With r²SCAN, harmonic, we obtain for BiCu16B15Se32 [I-4] a minimum optical phonon frequency at q = 0 (r2SCAN, imaginary given as negative) of 26 cm⁻¹, a highest optical phonon frequency at the Gamma point calculated with r2SCAN without LO/TO splitting of 616 cm⁻¹, a lowest r2SCAN phonon frequency at zone-boundary points q = G/2 (negative if imaginary) of 15 cm⁻¹, a r2SCAN imaginary soft-mode frequency (most negative value, 0 if none) of 0 cm⁻¹, a maximum phonon frequency (r2SCAN) of 618 cm⁻¹ and an avg. phonon freq. (DFT, r2SCAN) of 244 cm⁻¹. Calculations on CeCr2Al20 [Fd-3m] with r²SCAN, from the Fermi surface yield a ⟨ωp⟩ of 2.70 eV. With r²SCAN+rVV10, we obtain for As3Cd2NSn2 [C2] a mean atomic volume of 24.1 Å³/atom. Calculations on Cd8P32Si16Zn7Zr [I-4] with r²SCAN yield a max. atomic moment of 0.66 μB and a saturation magnetization of 0.02 T.